Calculated properties

compound; system; method; remark; smallest bond length d(Ru–Al) [Å]; maximum bond distance r_max(Ru–Al) [Å]; shortest Ru–Ru bond [Å]; upper end of the Ru–Ru bond-length range [Å]; distance from surface Ru to the bonded O atom of the adsorbate [Å]
bare RuAl(110) surface; "surface Ru atom (bonded to 6 Al and 4 Ru, and to O of the adsorbate; 0.1 Å above the adsorbate-free surface's top heavy atom; one of 2 alike) beside reacted W(CO)6 (split into C4O4W (on Al and Ru) and 2 × CO (on Ru)), areal coverage of 1.00 per square nanometer"; r2SCAN+rVV10; other products may be lower; 2.54; 2.65; 2.91; 3.11; 2.27